DFT results

ditantalum silicide (Ta2Si) [I4/mcm, no. 140], biaxially strained by +1.5% in the (001) plane by HSE -> near-Fermi-level density of states (DOS, window half-width ≈ 0.2 eV) 0.375 states/eV per atom, strain-induced change in total energy 8.213 meV/atom, mean biaxial stress (tension positive) 5.962 GPa